Simulation summary

Formula	Symmetry	Case	Method	Result
keatite (SiO2)	P43212	element: O	r2SCAN, with a core hole	average O 1s core-electron binding energy (CEBE) in the core-hole approach 529.56 eV; ΔE$_{B}$ of O 1s (max − min over sites) 0.06 eV
triclinic Nb$_{2}$Cu$_{3}$O$_{8}$	P$\bar{1}$	neutral O vacancy, in the oxygen-rich limit	r2SCAN meta-GGA	E$_{form}$ 2.8 eV
orthorhombic Sc$_{7}$Si$_{6}$S	Pmmn	-	r2SCAN meta-GGA	crystallographic density D$_{x}$ 3.39 g/cc; decomposition energy ΔE$_{d}$ (compound minus competing phases) 3 meV atom⁻¹; cohesive energy (E$_{coh}$) 5.27 eV atom⁻¹; DOS at E$_{F}$ 0.50 per eV per atom
cubic SnPd$_{2}$Ho(311)	Fm$\bar{3}$m	-	r2SCAN meta-GGA	surface formation energy 1.3 J/m^2
monoclinic HgLi$_{2}$SiO$_{4}$	Pc	-	a fit to the RPA's screening (on r2SCAN's bands)	inverse range of the dielectric screening 1.35 Å⁻¹
tetragonal RhLa$_{5}$Te$_{4}$	P4/nmm	-	r2SCAN+rVV10	mean surface energy of the equilibrium morphology 0.50 J/m^2; percentage of total facet area from the dominant form in the equilibrium morphology 44 %; flatness of the minimum-surface-energy crystal shape 1.62; particle elongation (Gibbs–Wulff construction) 1; sphericity of the Wulff shape 0.79; formation energy of a 5-nanometer particle -1.435 eV atom⁻¹
tetragonal PbAlRu$_{3}$Ti$_{3}$	I4/mmm	without spin polarization	r2SCAN meta-GGA	ΔH$_{f}$ -0.6 eV atom⁻¹
Ba3NiP2	Pnma	-	r2SCAN+rVV10	mean surface energy of the equilibrium morphology 0.57 J/m^2; percentage of total facet area from the dominant form in the equilibrium morphology 57 %; flatness of the minimum-surface-energy crystal shape 1.08; particle elongation (Gibbs–Wulff construction) 1.34; sphericity of the Wulff shape 0.89; formation energy of a 5-nanometer particle -0.815 eV atom⁻¹